First-principles data

LAK predicts that BaRa2Sc3Si3H3 (space group R3) has a directionally averaged hole effective mass (harmonic mean) of 1.148 m₀.